DFT results

| formula | system | method | remark | average bond length for the stretching mode [Å] | longitudinal interatomic force constant (Cartesian IFC) of the bond [eV/Å²] |
|---|---|---|---|---|---|
| SiO2 (amorphous, surface OH: 4.1 nm⁻²) | band of the Si-H stretch of SiH3 bonded to O (the higher in wavenumber of 2 such; one mode per cell) at the reacting site before the step O-H* + O-SiH3* → (O)2SiH2* + H2 (earlier: SiH3(NiPr2) binds at O-H and loses NiPr2 as HNiPr2), 1.5 nm² cell | r2SCAN+rVV10 | one small patch, and a learned potential made the glass | 1.478 | 17.2 |